Simulation summary

formula & space group & system & theory & remark & result \\
\hline
surface step H$_{2}$O* + Br* → HBr* + OH* on the (110) face of molybdenum & - & - & optB88-vdW//rev-vdW-DF2 & the same calculation in rev-vdW-DF2 missed its lab check & activation barrier from the separately adsorbed reactants 1.31 eV \\
Si(110), with one H on each top Si atom & - & reaction Si-H* + SiH3Cl → Si-SiH2Cl* + H2, 1.25 nm² cell & rev-vdW-DF2//r2SCAN+rVV10 & r2SCAN+rVV10 missed its lab check on barriers & activation barrier (from the adsorbed state) 2.09 eV; transition-state energy (relative to the separated reactants) 1.88 eV \\
gaseous GeFBr & - & name: bromofluorogermylene & binary-encounter-Bethe (BEB) theory on Hartree-Fock orbitals with an ωB97M-V threshold & not checked against measurements & total electron-impact ionization cross section at 12 eV 0.308 Å²; total electron-impact ionization cross section at 15 eV 1.47 Å²; total electron-impact ionization cross section at 20 eV 3.30 Å²; total electron-impact ionization cross section at 30 eV 5.75 Å²; total electron-impact ionization cross section at 50 eV 7.56 Å²; total electron-impact ionization cross section at 70 eV 7.85 Å² \\
a-InGaZnO$_{4}$ at a low density of 4.75 g/cm³ & - & Zn atom (bonded to 4 O; 2.46 Å from the defect) at interstitial H (charge -1; as a hydroxyl; nearest metals Ga at 2.4 Å, Zn at 2.5 Å, In at 2.5 Å, Zn at 3.0 Å and In at 3.0 Å) & LAK on r2SCAN geometries & such values missed their lab check; a learned potential made the glass; it may ionize in a larger cell; metals trap two of the electrons, and in HSE06 such forms are almost never as stable as charge +1 & quadrupole coupling C_Q of ⁶⁷Zn 21.4 MHz \\
Mn_Al substitution at the Σ3 (111)[1-10] STGB in CsCl-type RuAl & - & GB solute coverage = 6.49 atoms nm⁻² & PBEsol & the solute's site lies off the boundary plane & magnetic moment of the Mn solute 2.64 μB \\
thermal ALD of CoSi2 on Si-terminated CoSi2(111) from CoCp(CO)2, then SiH4, then H2 & - & doses: 10 Pa for 2 s then 100 Pa for 10 s then 100 Pa for 10 s, with 5 s purges & a mean-field microkinetic model on rev-vdW-DF2 (worse than guessing on published processes) & this model missed its lab check; growth from the precursor alone may be false; the model has no sink for the precursor's carbon, so any that stays limits growth; self-limited growth, with solid C favoured & net Co growth per cycle (200 °C) 0.64 atoms/nm²; net Si growth per cycle (200 °C) 1.3 atoms/nm² \\
monoclinic HfO2 & P21/c & interstitial H next to interstitial H, net spin 1 μB at charge -1 and 0 μB at charge -2, in a metastable form at charge -1 & HSE06 & one charge is never the lowest (negative U); it has rearranged away from the named sites; the pair isn't bound at some charges; such energies were too low in their lab check & vertical emission energy if radiative (electron capture at charge -1) 0.90 eV; vertical photoionization energy (electron release from charge -2) 4.45 eV \\
hydroxyl-terminated hexagonal La$_{2}$O$_{3}$(0001) with a surface OH density of 10.0 nm⁻² & - & band of the O-H stretch of OH bonded to three La (8 modes per cell), 1.2 nm² supercell & rev-vdW-DF2 & one of several forms of this termination & mean length of the stretching bonds 0.972 Å \\
single-layer MoS$_{2}$ nanosheet & - & one impact of a neutral 15 eV Ar atom, incident along the normal, on a line that passes 1.44 Å from S at the top and 1.89 Å from S at the top, slab at 0 K & PBEsol molecular dynamics & not checked against measurements; one trajectory, not a mean & number of the slab's bonds left broken 0.00 \\
rhombohedral trinickel carbide & - & r2SCAN-optimized geometry & r2SCAN & - & product ρλ of resistivity and mean free path (constant mean free path, along a) 11.7 ×10⁻¹⁶ Ω m²; product ρλ of resistivity and mean free path (constant mean free path, along c) 9.01 ×10⁻¹⁶ Ω m²; product ρλ of resistivity and mean free path (constant mean free path, from the conductivity's mean over directions) 10.6 ×10⁻¹⁶ Ω m² \\
iridium & Fm-3m & isolated [100] wire in vacuum, 0.65 nm in diameter,, 9 atoms/cell & PBEsol on rescaled r2SCAN geometries & this method missed its lab check on elements' work functions & work function 4.80 eV \\
gas-phase abstraction reaction of PtF$_{6}$ with CH$_{3}$ to give PtF$_{5}$ and CH$_{3}$F & - & - & ωB97M-V//ωB97X-D3(BJ) & this method missed its lab check on transition metals' reaction enthalpies; strong spin-orbit coupling is left out & reaction enthalpy at 298 K -294.5 kJ/mol; Gibbs energy of reaction at 100 °C and 1 bar -305.0 kJ/mol; Gibbs energy of reaction at 200 °C and 1 bar -307.0 kJ/mol; Gibbs energy of reaction at 300 °C and 1 bar -308.6 kJ/mol; Gibbs energy of reaction at 400 °C and 1 bar -310.0 kJ/mol \\
Ga$_{2}$O$_{3}$ with an amorphous structure & - & Ga atom (neighbours O at 1.87, 1.87 and 1.87 Å; H at 1.64 Å; nearest metal Ga at 3.09 Å; 1.64 Å from the defect) at an O vacancy holding one H (charge 0; as H on metal; the missing O was bonded to 3 Ga; nearest metals Ga at 1.8 Å, Ga at 2.2 Å, Ga at 2.2 Å, Ga at 3.0 Å and Ga at 3.2 Å) & HSE06 on r2SCAN geometries & not checked against measurements; a learned potential made the glass; this method's Ga and In couplings were 30 to 70% too small in two measured radicals; the isotropic part lacks core polarization; this form is never the stable one in HSE06 & isotropic ⁶⁹Ga hyperfine coupling 1232 MHz; principal ⁶⁹Ga hyperfine value (smallest in size) 1198 MHz; principal ⁶⁹Ga hyperfine value (middle in size) 1199 MHz; principal ⁶⁹Ga hyperfine value (largest in size) 1298 MHz \\
m-Hf$_{0.5}$Zr$_{0.5}$O$_{2}$ (100) slab in vacuum (P21/c, 6 cation layers) & - & alternating Hf/Zr layers, 1 substitution(s) of 2 F for one O per 27 Å² cell on each side & r2SCAN+rVV10 & not checked against measurements & surface stress along the cell's 5.21 Å edge (positive if tensile) 0.92 N/m; surface stress perpendicular to the cell's 5.21 Å edge (positive if tensile) 0.08 N/m; magnitude of the shear surface stress along the cell's 5.21 Å edge 0.10 N/m \\
gaseous WI6 & - & name: tungsten hexaiodide & B2GP-PLYP-D3(BJ)//ωB97X-D3(BJ) & not checked against measurements; probably a little low, as the bonds to iodine come out too short & anion vertical detachment energy 3.63 eV \\
the reaction Pt(CH3)3Cp(g) + SiH3CH3(g) → PtSi(s) + CpH(g) + 2 C2H4(g) + 3 H2(g) & - & - & optB88-vdW//rev-vdW-DF2 & this method missed its lab check, putting depositions too far uphill & electronic reaction energy -0.30 eV; reaction free energy with each gas at 1 bar (200 °C) -3.00 eV; reaction free energy with each gas at 1 bar (300 °C) -3.47 eV; reaction free energy with each gas at 1 bar (400 °C) -3.94 eV \\
amorphous In-Ga-Zn oxide (In:Ga:Zn = 1:3:2) & - & O atom (bonded to 2 Ga and 1 Zn; 3.91 Å from the defect) at an O vacancy holding one H (charge -1; as H on metal; the missing O was bonded to 1 Ga and 3 Zn; nearest metals Ga at 1.6 Å, Zn at 1.6 Å, Ga at 2.0 Å, Ga at 3.2 Å and Ga at 3.3 Å) & r2SCAN & such values missed their lab check; a learned potential made the glass; it may ionize in a larger cell; metals trap two of the electrons, and in HSE06 such forms are almost never as stable as charge +1 & quadrupole coupling C_Q of ¹⁷O 5.95 MHz; field-gradient asymmetry η 0.81 \\
isolated neutral Ge–Sn atom pair & - & lowest unrestricted SCF solution located & scalar-relativistic ωB97M-V & unlike r2SCAN's & net number of unpaired spins (0.4 Å apart) 2 \\
Au1 Bi1 Ca1 & P6$_{3}$mc & r2SCAN-optimized geometry & LAK + Boltzmann transport with a constant mean free path & the same calculation in r2SCAN missed its lab check; without dispersion, so weakly bound layers or chains may lie too far apart; its Fermi surface is small, so slight doping could change this greatly; the mean Hall coefficient's sign depends on the scattering that is assumed; so anisotropic that a polycrystal's value can lie far from the mean & ordinary weak-field Hall coefficient at 295 K (negative if electron-like) (field along a) 57.6 ×10⁻¹⁰ m³/C; ordinary weak-field Hall coefficient at 295 K (negative if electron-like) (field along c) -75.4 ×10⁻¹⁰ m³/C; ordinary weak-field Hall coefficient at 295 K (negative if electron-like) (averaged over directions) 13.3 ×10⁻¹⁰ m³/C \\
Bi⁻ + O channel of DEA to gaseous BiO & - & - & B2GP-PLYP-D3(BJ)//ωB97X-D3(BJ) & not checked against measurements & thermochemical threshold energy at 0 K 2.73 eV \\
gaseous Re(NH2) & - & name: amidorhenium & ωB97M-V without VV10//ωB97X-D3(BJ) & - & dipole moment 0.61 D \\
oxygen vacancy with incorporated sulfur near the interface between amorphous Al$_{2}$O$_{3}$ and the amorphous InGa$_{3}$Zn$_{2}$O$_{8}$ beneath it & - & within non-crystalline Al$_{2}$O$_{3}$, 0.7 Å from interface no. 1 & HSE06 & one site in one model; a metastable level; includes a wider rearrangement of the stack; this method missed its lab check & transition level above valence band of amorphous InGa3Zn2O8 (+1/0) 1.20 eV \\
clean TiN(100) surface & - & reaction [C2H5O]* + Ru(PhEt)(Et-chd) → [C2H5O]Ru(PhEt)* + Et-chd (Ru(PhEt)(Et-chd) = (1-ethyl-1,4-cyclohexadiene)(ethylbenzene)ruthenium) at a full inhibitor layer of ethanol (bound by EtOH → C2H5O* + ½ H2; 6.7 per nm²), less one molecule per cell,, 1.78 nm² surface unit cell, gas-phase pressure of 10 Pa & transition-state theory on optB88-vdW//r2SCAN+rVV10 & not checked against measurements; from a constrained structure, not a true saddle; its electronic state is in doubt; the final products' energy is unknown; with estimated vibrations & log10 of the net rate per site in s⁻¹, ignoring competing reactions (150 °C) -39.2; log10 of the net rate per site in s⁻¹, ignoring competing reactions (250 °C) -32.0; log10 of the net rate per site in s⁻¹, ignoring competing reactions (350 °C) -27.1 \\
metal–ferroelectric–metal stack (P4mm PbTiO$_{3}$ (001) film, RhAl (001) electrodes with Rh termination, short-circuited) & - & thickness 17 cation planes, terminated by TiO$_{2}$, RhAl in the CsCl structure strained to match the ferroelectric, abrupt junctions, single-domain state & LDA on r2SCAN+rVV10 geometries & the same calculation in HSE06 missed its lab check; the electrode is strained by up to 7.8%; carriers spilled into the film in r2SCAN+rVV10, so barriers and fields reflect a pinned band edge, not the interface & electron barrier (interface that the polarization points away from) 0.60 eV; electron barrier (interface that the polarization points toward) -0.31 eV; hole barrier (interface that the polarization points away from) 0.99 eV; hole barrier (interface that the polarization points toward) 1.90 eV \\
2H-WSe2 & P63/mmc & vacancy of Se next to interstitial H, 2H polytype, at the measured lattice, charge +1, C3v symmetry, atom: the defect's H, with 3 W as neighbours & r2SCAN & - & single-atom (Einstein) wavenumber (stiffest axis, with all other atoms held) 1042 cm-1; single-atom (Einstein) wavenumber (middle axis, with all other atoms held) 820 cm-1; single-atom (Einstein) wavenumber (softest axis, with all other atoms held) 809 cm-1 \\
Pca2₁ HfO$_{2}$ with 3.12% Sr on cation sites, compensated by vacancies on 1.56% of O sites & - & in-plane lattice fixed to the polar phase's (001) plane at -2% biaxial strain, most stable orientation of this phase, one Hf$_{31}$SrO$_{63}$ special quasirandom structure & r2SCAN & not checked against measurements & shortest edge of the pseudocubic cell 4.935 Å; middle edge of the pseudocubic cell 5.154 Å; longest edge of the pseudocubic cell 5.279 Å \\
2H-molybdenum(IV) selenide & P6$_{3}$/mmc & Ta$_\text{i}$, μ$_{i}$ = μ$_{i}$(pure element) for every species & r2SCAN+rVV10 with HSE06 band edges & a lower state may be missing; not checked against measurements & formation energy with Fermi level in mid gap 4.08 eV; most stable charge with Fermi level in mid gap 2 e \\
gaseous In(NMe2)2⁺ & - & singlet, cation of: bis(dimethylamido)indium & B2GP-PLYP-D3(BJ)//ωB97X-D3(BJ) & a ground state's spin is unsure & electronic energy of the triplet relative to the singlet 0.23 eV \\
rutile (titania) & - & Fe$_\text{Ti}$, charge +1, spin 3/2, about C2v symmetry, nucleus: O with 3 Ti at 1.92 to 2.03 Å, 3.54 Å from the atom with the most spin, mean of 2 alike & r2SCAN on HSE06 geometries & this charge is never the stable one; the ground state is unsure; in a test radical the isotropic part was over 25% off the all-electron value & isotropic ¹⁷O hyperfine coupling a -0.32 MHz; axial ¹⁷O hyperfine coupling b (A∥ = a + 2b) -0.49 MHz \\
gas-phase dissociative ionization e⁻ + BH3(PMe3) → BH2(PMe3) + H⁺ + 2 e⁻ & - & - & B2GP-PLYP-D3(BJ)//ωB97X-D3(BJ) & not checked against measurements & thermochemical threshold energy at 0 K 17.44 eV \\
B3 aluminium arsenide & - & O$_\text{i}$, lowest-energy structure on the migration pathway & DD-r2SCAN & a rival form or path lies close; not checked against measurements & lowest principal value of the elastic dipole (positive if it expands the crystal) (charge 0) 2.4 eV; middle principal value of the elastic dipole (positive if it expands the crystal) (charge 0) 2.9 eV; highest principal value of the elastic dipole (positive if it expands the crystal) (charge 0) 13.6 eV \\
substrate-free 1L-InSe with one adsorbed C atom & - & - & r2SCAN+rVV10 & the same atoms are lower as another defect; not checked against measurements & binding energy of the free neutral atom to the sheet (positive if bound) 2.00 eV \\